crystal & symmetry & method & remark & ΔE_mix vs. Cm Cd2Hg2ZnS5 and Cm Cd2Hg2ZnSe5 [meV atom⁻¹] \\
\hline
Cd2Hg2ZnSe3S2 & Cm & TM & doubtful: it includes the strain energy of another functional's geometry & 2.134 \\